Simulation summary

According to TASK on r²SCAN geometries, anatase TiO2 (I41/amd) with H on 3.12% of the O sites (1.8×10²¹ cm⁻³) (periodic array of neutral dopants, at the undoped r2SCAN lattice, no spin-orbit coupling) (remark: the same calculation in HSE06 missed its lab check) has a Drude effective mass in the c direction of the dopant-free host with the same number of electrons in rigid bands of 13.3 m_0 and an optical effective mass perpendicular to the c axis (undoped host, rigid bands, same electron concentration) of 0.774 m_0. According to DD-r²SCAN, a vacancy on the O sublattice next to N at the O position in C-type scandium sesquioxide (ground-state configuration in each charge state) (remark: not checked against measurements) has a defect relaxation volume in charge state +1 at EF = E_VBM of 3.6 Å3, a relaxation volume in charge state +1 with the Fermi level at the conduction band minimum of 5.0 Å3, a (dE_f/dε_∥)_min over orientations, (001) biaxial strain, tension positive, q = +1, EF = E_VBM of -67 meV/%, a biaxial strain coefficient of the defect formation energy ((001) plane, tensile positive), highest value over all orientations, charge state +1, Fermi energy at the valence-band edge of -13 meV/%, a rate of change of the formation energy with uniaxial-stress tensile strain along [110], q = +1, Fermi energy at the valence band edge, lowest value over orientations of -46 meV/% and a maximum strain derivative of the defect formation energy over orientations, uniaxial tension along [110], charge state +1, Fermi level at the VBM of 36 meV/%. At the DFT-r2SCAN level, wurtzite-type GaN containing 2.08 at.% substitutional phosphorus on an anion basis (Ga48PN47 cell at its equilibrium lattice parameters) (remark: not checked against measurements) shows an a-axis lattice constant of 3.197 Å and a c-axis lattice constant of 5.209 Å. According to DFT-PBEsol, the band of the Ga-O stretch of OH bonded to Ga (one mode per cell) at the reacting site before the step O-Si(SiCl3)Cl2* + H2O → O-Si(SiCl3)Cl(OH)* + HCl (earlier: Si2Cl6 binds at O-H and loses Cl as HCl; SiCl3 = trichlorosilyl) on OH-terminated amorphous InGaZnO4 (6.9 OH nm⁻²) (computational cell 1.2 nm² in area) (remark: not checked against measurements; one small patch, and a learned potential made the glass; rough, from few k-points) has an in-plane infrared intensity Ix + Iy per cell of 92 km/mol. According to rev-vdW-DF2, an ordered monolayer of the phosphonic acid C18H39O3P (R-PO(OH)2 → RPO3H* + ½ H2, R = octadecyl) on bare Rh(111) surface (surface density 4.6 molecules per nm², 2 in each cell) (remark: this kind of calculation missed its lab check; such changes were mostly too negative) has a work function shift relative to the uncoated surface of -1.52 eV. At the ωB97M-V with measured sublimation enthalpies level, the reaction Co(Me-amd)2(g) + 1/2 CH3OH(g) → Co(s) + 4 HCN(g) + 1/2 CO(g) + 4 CH4(g) (Me-amd: N,N'-dimethylacetamidinate) (remark: this method missed its lab check) shows a ΔH_rxn(298 K) of 1.61 eV. At the PBEsol ΔSCF on r²SCAN+rVV10 geometries level, an S atom (in CH3O3S; bonded to 3 O and C) of reacted MeSO3H (split into CH3O3S (on Ti) and H (on O)) on hydroxylated anatase TiO2(001) surface (4.7 terminal OH/nm²) (at a coverage of 0.78/nm²) (remark: not checked against measurements; the real surface's full reconstruction is left out; other products may be lower) shows a S 2p3/2 binding energy shift with respect to S bound to 3 O and one C in gaseous methanesulfonic acid of -0.77 eV. At the transition-state theory on ωB97M-V//r²SCAN+rVV10 level, the ligand transfer F* + Al(CH3)3 → CH3* + AlF(CH3)2, which hands CH3 to a top Al atom (originally bonded to 3 O and 3 F; already with 1 CH3 in place of as many F) on F-terminated α-Al2O3(0001) (15.3 F/nm²) (periodic surface cell, 1.37 nm² in area) (remark: r2SCAN+rVV10 missed its lab check on barriers; a surface atom is also pulled from its site; other bonds change too; the products lie above the transition state) shows a log10 k_ads→TS (s⁻¹) at 150 °C, adsorbed state as reactant of -11.4, a log10 k_ads→TS (s⁻¹) at 250 °C, adsorbed state as reactant of -6.8 and a log10 k_ads→TS (s⁻¹) at 350 °C, adsorbed state as reactant of -3.6. At the RPBE on r²SCAN geometries level, V migration by the vacancy mechanism in Ta2AlC [P63/mmc] (on Al's site, paired with a vacancy of Al) shows a magnetic moment of V at the transition state of 0 μB. According to RPBE ΔSCF on r²SCAN+rVV10 geometries, an O atom (bonded to 3 W of the surface) of the adsorbed product of the step OH* → O* + H* (earlier: OH is adsorbed alone) on clean W(110) surface (at a coverage of 0.88/nm²) (remark: not checked against measurements; the product may have lower forms) has an EB(O 1s) + Φ(adsorbate-free surface) − EB(O 1s of O bonded to 2 H in gas-phase H2O) of -4.65 eV. At the DFT-PBEsol level, an Au interstitial in cubic boron nitride (in the lowest-energy configuration along its migration path) (remark: not checked against measurements) shows a minimum principal component of the elastic dipole tensor, charge state -1, Fermi level at the valence band maximum (positive for expansion) of 43.9 eV, a P2 (principal elastic dipole components ordered P1 ≤ P2 ≤ P3, positive = expansive), q = -1, EF = E_VBM of 59.5 eV and an elastic dipole tensor, max. principal value (q = -1, EF at VBM, > 0 for expansion) of 86.4 eV. At the DFT-r2SCAN level, TiRuP [P-62m] (remark: not checked against measurements; the lattice has imaginary phonons at 295 K in one or more functionals) shows a P p-orbital share of the PDOS at EF of 7 % and a P d-state weight in the summed PDOS at EF of 1 %. According to PBEsol on r²SCAN geometries, Y migration by the vacancy mechanism in RuAl [Pm-3m] (on Al's site, paired with a vacancy of Al) (remark: not checked against measurements; a structure wasn't relaxed in its final electronic state; the vacancy wasn't relaxed in its final electronic state; in the lowest pair an atom of Ru has filled the Al vacancy and left its own site empty) has an impurity–vacancy binding energy (positive if attractive) of 0.57 eV. At the DFT-r2SCAN level, W on Hf's site next to interstitial H in HfZrO4 [Pc] (net spin 1 μB at charge +2 and 2 μB at charge +1, in a metastable form at charge +2) (remark: the pair isn't bound at some charges; such energies were too low in their lab check) shows a photon energy of vertical emission on electron capture at charge +2, if radiative of 1.27 eV and a vertical optical ionization energy, electron to the conduction band, initial charge state +1 of 2.89 eV. At the r²SCAN+rVV10 level, the band of the N-H stretch of weakly hydrogen-bonded NH2 bonded to Hf and Si (one mode per cell) at the reacting site after the step N-H* + HfCl4 → N-HfCl3* + HCl on low-cristobalite SiO2(101) (NH2 coverage: 4.9 nm⁻²) (computational cell 1.6 nm² in area) (remark: such values missed their lab check in r2SCAN+rVV10; one of several forms of this termination; the product may have lower forms) shows a harmonic frequency of 3381 1/cm and a ν̃_harm with H replaced by ²H of 2456 1/cm. At the PBEsol on HSE06 geometries level, Nb at the Hf position next to C at the O position in monoclinic hafnium(IV) oxide [#14] (charge 0, spin 1/2, on the O site with 4 Hf at a mean 2.20 Å, about C1 symmetry, nucleus: Nb with 6 O at 1.95 to 2.30 Å and 1 C at 2.00 Å, part of the defect, 2.0 Å from the atom with the most spin) (remark: not checked against measurements; this charge is never the stable one) shows a CQ(⁹³Nb) of 102 MHz. According to DFT-HSE06, an O vacancy with added 2 H near the interface of SiO2 on Si0.75Ge0.25(001) strained to Si (at a depth of 0.3 Å in the Si0.75Ge0.25 from interface 1) (remark: one site in one model; not checked against measurements) has a binding energy (positive if bound) relative to 2 separate atoms of interstitial H 8.3 Å into the Si0.75Ge0.25 (Fermi level at the VBM of Si0.75Ge0.25) of 2.63 eV, a binding energy (positive if bound) relative to 2 separate atoms of interstitial H 8.3 Å into the Si0.75Ge0.25 (Fermi level at mid-gap of Si0.75Ge0.25) of 3.54 eV and a binding energy (positive if bound) relative to 2 separate atoms of interstitial H 8.3 Å into the Si0.75Ge0.25 (Fermi level at the CBM of Si0.75Ge0.25) of 2.62 eV. According to RPBE on r²SCAN geometries, Nb interstitial migration in ZrSi2 (zirconium disilicide) [#63] (lattice parameters ordered b > a > c) (remark: not checked against measurements) has an Em along [100] of 1.84 eV, a migration barrier within the (010) plane of 1.93 eV, an Em (3D), upper bound of 4.16 eV and a formation energy of the highest transition state for Nb migration, referenced to bulk Nb of 4.25 eV. At the harmonic transition-state theory on r²SCAN+rVV10//rev-vdW-DF2 level, the elementary step SiH3Cl* → SiH3* + Cl* on the Cl-precovered (8.9 per nm²) Si-terminated Mo3Si(110) surface (slab area 1.35 × 10⁻¹⁴ cm² per cell) (remark: the same calculation in rev-vdW-DF2 missed its lab check on clean surfaces' barriers; the saddle has no imaginary mode on a rigid slab; the layer rearranges into a higher form than its reference, and a lower one may exist; DFT didn't follow the whole path) shows a log10 k_fwd (s⁻¹) at 200 °C of -20.2, a log10 k_fwd (s⁻¹) at 300 °C of -14.9, a log10 k_fwd (s⁻¹) at 400 °C of -11.3 and a log₁₀ of the reaction probability per gas-surface collision at 300 °C, without blocking by the layer of -27.1. According to r²SCAN on r²SCAN+rVV10 geometries, intact adsorbed W(NtBu)2(NMe2)2 on clean Mo(110) surface (at a coverage of 0.65/nm²) (remark: partly dissociated, with a bond stretched by over 18%; at best metastable, as a reacted form is lower) has a post-adsorption work function φ of 3.27 eV. At the r²SCAN+rVV10 level, the reaction B-N-H* + AlMe3 → B-N-AlMe2* + CH4 (next cycle's ligand exchange; following N-H* + BCl3 → N-BCl2* + HCl and then N-BCl2* + NH3 → N-BCl(NH2)* + HCl and then N-BCl(NH2)* + NH3 → N-B(NH2)2* + HCl; the grafted B is bonded to one NH of the surface) on β-Si3N4(0001) slab with 6.0 NH2 and 6.0 NH surface sites per nm² (simulation box cross-sectional area: 1.50 nm2) (remark: charges from the smooth valence density) shows a QTAIM charge on the reacting N atom at the transition state of -1.82 e, a QTAIM charge on the reacting H atom at the transition state of 0.34 e, a QTAIM charge on the reacting Al atom at the transition state of 2.32 e and a QTAIM charge on the reacting C atom at the transition state of -0.50 e. At the DFT-HSE06 level, a Cr interstitial next to a Zn substitutional in diamond cubic elemental silicon [#227] (charge 0, spin 2, about Cs symmetry, nucleus: Si with 4 Si at 2.33 to 2.41 Å and 1 Cr at 2.55 Å, 2.55 Å from the atom with the most spin) shows a net spin within the atom's Voronoi cell of 0.053 electrons, a site-projected net spin of s character (PAW sphere) of -0.004 electrons, a p-orbital spin population in the atom's PAW sphere of 0.004 electrons and a d-projected spin magnetization within the atom's PAW sphere of 0.009 electrons. At the rev-vdW-DF2 level, AlH2(CH2CHCH2) adsorbed on Al-terminated Ni2Al3(10-11) shows a ΔZPVE on adsorption of 0.03 eV, a Bader net charge Q_ads of -1.72 e, an adsorbate-induced work function change, one adsorbate per 1.21 nm² of 0.15 eV and a wavenumber of the stiffest harmonic adsorbate mode of 2983 1/cm. According to DFT-r2SCAN, interstitial B paired with interstitial O in Ru (elemental ruthenium) [#194] (96-site cell, pair separation 2.44 Å, 2 common host neighbours, B with 6 and O with 4 Ru neighbours) (remark: not checked against measurements; may not be converged with the cell's size) has a pair binding energy (positive when binding is favorable) of -0.251 eV. According to r²SCAN-D4//ωB97X-D3(BJ), the gas-phase formation of W(NH2)4Br and HBr from W(NH2)3Br2 and NH3 by protonolysis (remark: the same calculation in ωB97M-V missed its lab check on activation energies; the saddle lies below the separated products; strong spin-orbit coupling is left out) has an enthalpic barrier at 298 K from infinitely separated reactants along the doublet reaction path of 27.9 kJ mol⁻¹. At the rev-vdW-DF2 level, one P atom adsorbed on bare NiSi(010) (Pnma, b < a and b < c) (remark: the same calculation in r2SCAN+rVV10 missed its lab check on barriers; probably depends on the cell's size; the thin slab distorts; the surface is metastable, as it has a lower form) shows an activation energy for adatom hopping along the easiest direction of 0.772 eV and a hopping barrier in the direction with the second-lowest diffusion barrier of 1.156 eV. At the r²SCAN+rVV10 level, Sc-doped antipolar orthorhombic Pbca ZrO2 with 12.5% Sc on the cation sites and 3.12% charge-compensating O vacancies on the O sites (on a (001) polar-phase template at -2% epitaxial strain, in its own energetically favored orientation, one Zr28Sc4O62 quasirandom configuration) (remark: not checked against measurements) shows a shortest axis of the pseudocubic unit cell of 4.963 Å, a second-longest pseudocubic lattice parameter of 5.127 Å and a longest pseudocubic lattice parameter of 5.247 Å. According to DFT-HSE06, C_i near SiO2 on polar-face 4H-SiC (model 3) (4.8 Å into the amorphous SiO2 from interface 1, the Si face, (0001), of 4H-SiC against SiO2, bonded to 1 O + 1 Si at charge +2, bonded to 1 O + 2 Si at charge -2, Fermi level at the VBM of 4H-SiC, against graphite) (remark: one site in one model; a lower electronic state wasn't relaxed; includes a wider rearrangement of the stack; not converged with the cell's size; its depth differs with its charge; not checked against measurements) has a defect formation energy in charge state -2 of 11.58 eV. According to DFT-HSE06, Zr at the Al position next to Ti at the Al position in wurtzite aluminium nitride (charge +1, spin 1/2, about Cs symmetry, nucleus: N with 3 Al at 1.88 to 1.93 Å, 1 Ti at 2.05 Å and 1 Zr at 2.87 Å, 2.05 Å from the atom with the most spin) has a p-orbital spin population in the atom's PAW sphere of 0.009 electrons. According to DFT-HSE06, V_Si with 4 H atoms added, near the interface of Si3N4 on Si(001) (3.8 Å from interface 1 on the Si side) (remark: one site in one model; includes a wider rearrangement of the stack; not checked against measurements) has an energy released on binding 4 free H atoms at constant charge +2 of 11.19 eV and an energy gained on binding 4 isolated hydrogen atoms, Fermi level at the VBM of Si of 11.65 eV. At the rev-vdW-DF2 level, a bilayer of GaSe-type Ga2SSe (Se-Ga-Ga-S from the bottom) on SnS2 in AbC BaaB stacking (stacking written from the bottom layer up, anion sites capitalized, lattice mismatch fully accommodated by strain) (remark: not checked against measurements) shows a potential step (top vacuum minus bottom vacuum) of -198.3 mV, an in-plane rigid-layer mode frequency of 15.4 1/cm and a LB mode frequency (rigid-layer approximation) of 29.0 1/cm. At the r²SCAN + one-dimensional multiphonon theory with HSE06 coupling level, vanadium at the Zr position in m-zirconium(IV) oxide (N↑ − N↓ equivalent to 1 μB at q = 0 and 2 μB at q = -1) (remark: such values missed their lab check badly, and real capture can be far faster) shows a σn(T = 300 K) for direct multiphonon capture of an electron at a defect of charge 0 of 1.2e-16 cm².